Computed values

## the gas-phase protolysis AlH(CH3)2 + N2H4 → AlH(NH2NH)(CH3) + CH4
ωB97X-D3(BJ) results
ΔS of reaction at 1 bar and 298 K: -37.2 J/(mol K)
ΔZPE of reaction: 0.1 kJ/mol

## homogeneous gas reaction in which Pt(PF$_3$)$_3$ oxidatively adds HCl to afford PtHCl(PF$_3$)$_3$
ωB97X-D3(BJ) results
remark: the path may end in a higher isomer of the product
ΔS of reaction at 1 bar and 298 K: -151.2 J/(mol K)
ΔZPE of reaction: 9.6 kJ/mol

## vapor-phase conversion of Ni(CH$_2$CHCH$_2$)$_2$ and SiH$_2$Cl$_2$ into Ni(CH$_2$CHCH$_2$)Cl and SiH$_2$ClCH$_2$CHCH$_2$ by exchange of ligands
ωB97X-D3(BJ) results
ΔS of reaction at 1 bar and 298 K: 47.7 J/(mol K)
ΔZPE of reaction: -1.2 kJ/mol

## homogeneous gas-phase protolytic reaction between SiCl(CH$_3$)$_3$ and N$_2$H$_4$ producing SiCl(CH$_3$)$_2$(NHNH$_2$) and CH$_4$
ωB97X-D3(BJ) results
ΔS of reaction at 1 bar and 298 K: -12.2 J/(mol K)
ΔZPE of reaction: -3.6 kJ/mol

## gas-phase reaction MoO2Br2 + SiCl(OSiH3)3 → MoO(OSi(OSiH3)3)Br2Cl, second reactant: a molecular model of a chloride; surface modeled: silica
ωB97X-D3(BJ) results
remark: the new group bends back onto the metal, which a surface may not allow
ΔS of reaction at 1 bar and 298 K: -224.6 J/(mol K)
ΔZPE of reaction: 7.0 kJ/mol

## the gas-phase ligand exchange Ir(EtCp)(chd) + Al(CH3)3 → Ir(CH3)(chd) + Al(EtCp)(CH3)2, chd: 1,3-cyclohexadiene
ωB97X-D3(BJ) results
ΔS of reaction at 1 bar and 298 K: 21.5 J/(mol K)
ΔZPE of reaction: -1.2 kJ/mol

## homogeneous gas reaction ReF$_6$ + SiH$_3$ → ReF$_5$ + SiH$_3$F (abstraction route)
ωB97X-D3(BJ) results
ΔS of reaction at 1 bar and 298 K: 11.1 J/(mol K)
ΔZPE of reaction: 11.0 kJ/mol

## gas-phase ligand exchange Zn(CH3)2 + Zn(C2H5)2 → Zn(C2H5)(CH3) + Zn(C2H5)(CH3)
ωB97X-D3(BJ) results
ΔS of reaction at 1 bar and 298 K: 18.0 J/(mol K)
ΔZPE of reaction: 0.1 kJ/mol

## insertion NbI$_5$(g) + SiF$_2$(g) → Nb(SiF$_2$I)I$_4$(g)
ωB97X-D3(BJ) results
ΔS of reaction at 1 bar and 298 K: -179.1 J/(mol K)
ΔZPE of reaction: 7.9 kJ/mol

## insertion SiH$_2$Cl$_2$(g) + SiF$_2$(g) → SiHCl$_2$SiHF$_2$(g)
ωB97X-D3(BJ) results
ΔS of reaction at 1 bar and 298 K: -157.0 J/(mol K)
ΔZPE of reaction: 6.9 kJ/mol

## the gas-phase addition MoOCl4 + BH3 → MoH(BH2O)Cl4
ωB97X-D3(BJ) results
remark: a species has a lower, rearranged form
ΔS of reaction at 1 bar and 298 K: -117.1 J/(mol K)
ΔZPE of reaction: 11.4 kJ/mol

## gas-phase abstraction Cu(iPr-amd) + H → Cu(CH3CH(CH2)NC(CH3)NCH(CH3)CH3) + H2, iPr-amd: N,N'-diisopropylacetamidinate
ωB97X-D3(BJ) results
ΔS of reaction at 1 bar and 298 K: 5.3 J/(mol K)
ΔZPE of reaction: -6.8 kJ/mol